Compound	Symmetry	Theory	Remark	Energy of mixing from Al3GaAs4 and Al3BAs4 in the P3m1 structure [meV/atom]
Al6GaBAs8	P3m1	GGA-PBE	doubtful: the cell and its end members may not have kept one structure	9.172